Calculated properties

Within LDA, Zr2Fe8SiGe3 (Amm2, No. 38) (FM) (remark: doubtful: it includes the strain energy of another functional's geometry) is found to have an enthalpy of formation of -0.38 eV atom⁻¹.
Ag3CuIn2 (Amm2) was studied in OFR2 (remark: doubtful: it includes the strain energy of another functional's geometry), where its enthalpy of formation equals -0.01 eV atom⁻¹.
Within HSE06, Tl2TeCl4Br2 (I4/mmm, No. 139) is found to have an enthalpy of formation of -0.79 eV atom⁻¹.
Within PET-MAD-S 1.6+D3(BJ) (machine-learned potential), LiBaTeF (P4/nmm, No. 129) is found to have an enthalpy of formation of -2.66 eV atom⁻¹.
AlBN2 (C2/m, No. 12) was studied in SevenNet-0 (machine-learned potential) (remark: doubtful: it includes the strain energy of another functional's geometry), where its enthalpy of formation equals -0.89 eV atom⁻¹.
Within WC, Hf3CrAl2C2 (P3m1) (remark: doubtful: it includes the strain energy of another functional's geometry) is found to have an enthalpy of formation of -0.54 eV atom⁻¹.
Mn2Co3In (P-3m1, No. 164) was studied in SOGGA, where its enthalpy of formation equals 0.05 eV atom⁻¹.
Ir6CoSi7 (P4/mmm) was studied in PBEsol, where its enthalpy of formation equals -0.41 eV atom⁻¹.
Within r2SCAN, Sc3FeGa3Ge2 (P-62m, No. 189) is found to have an enthalpy of formation of -0.63 eV atom⁻¹.
ReSTe (P-6m2, No. 187) was studied in PBEsol (remark: doubtful: it includes the strain energy of another functional's geometry), where its enthalpy of formation equals 0.02 eV atom⁻¹.
W2P3 (C2/m) was studied in RPA@r²SCAN, where its enthalpy of formation equals -0.37 eV atom⁻¹.
Within r2SCAN, Cs2Mg2Zn6As3P3 (C2) (C2 order with 73% unlike pairs) is found to have an enthalpy of formation of -0.52 eV atom⁻¹.
ScVIr6 (P4/mmm, No. 123) was studied in PET-OMat-S (machine-learned potential), where its enthalpy of formation equals -0.56 eV atom⁻¹.
Within rev-vdW-DF2, Zr2SOH2Br2 (Pm, No. 6) is found to have an enthalpy of formation of -1.63 eV atom⁻¹.
Within LDA, Y2Ge3Si2 (C2/m, No. 12) (remark: doubtful: it includes the strain energy of another functional's geometry) is found to have an enthalpy of formation of -0.51 eV atom⁻¹.
Within rSCAN, V2Pb (I4/mmm, No. 139) is found to have an enthalpy of formation of 0.22 eV atom⁻¹.
Within HSE06, Cd2HgSe2Te (P3m1, No. 156) (remark: doubtful: it includes the strain energy of another functional's geometry) is found to have an enthalpy of formation of -0.57 eV atom⁻¹.
Zn4S3Se (P3m1, No. 156) was studied in SevenNet-l3i5 (machine-learned potential), where its enthalpy of formation equals -0.78 eV atom⁻¹.
Within LDA, Ge2BiO3 (C2/m) (remark: doubtful: it includes the strain energy of another functional's geometry) is found to have an enthalpy of formation of -1.26 eV atom⁻¹.
Ti2S3Se (P3m1) was studied in r²SCAN+D3(BJ), where its enthalpy of formation equals -1.35 eV atom⁻¹.
AgIn3Sb2Te2 (P-4m2, No. 115) was studied in r2SCAN, where its enthalpy of formation equals -0.30 eV atom⁻¹.
Within PBEsol, MgAuP (P63/mmc, No. 194) is found to have an enthalpy of formation of -0.32 eV atom⁻¹.
Within PET-OMat-S (machine-learned potential), Cr4VN3 (P63/mmc, No. 194) is found to have an enthalpy of formation of -0.29 eV atom⁻¹.
Within PET-OMat-S (machine-learned potential), stannite copper cobalt tin selenide is found to have an enthalpy of formation of -0.24 eV atom⁻¹.
Within PET-OMAD-S (machine-learned potential), Hf2Nb2WC5 (R3m) (R3m order with 30% unlike pairs) is found to have an enthalpy of formation of -0.66 eV atom⁻¹.
AgCu2SbTe4 (I-42m, No. 121) was studied in HSE06, where its enthalpy of formation equals -0.16 eV atom⁻¹.
Hf2PdP (Cmcm, No. 63) was studied in r²SCAN+D3(BJ) (remark: doubtful: it includes the strain energy of another functional's geometry), where its enthalpy of formation equals -0.93 eV atom⁻¹.
BaSrZrTaO6 (P42/mmc, No. 131) was studied in PBEsol, where its enthalpy of formation equals -3.17 eV atom⁻¹.
Within PET-OMat-S (machine-learned potential), Au7Pb (Fm-3m, No. 225) is found to have an enthalpy of formation of 0.04 eV atom⁻¹.
YAgTe2 (C2/m) was studied in r2SCAN, where its enthalpy of formation equals -1.11 eV atom⁻¹.
Within WC, Pd2NiIn (P4/mmm, No. 123) is found to have an enthalpy of formation of -0.26 eV atom⁻¹.
Within LDA, PtAgCu2Al6 (P3m1) is found to have an enthalpy of formation of -0.36 eV atom⁻¹.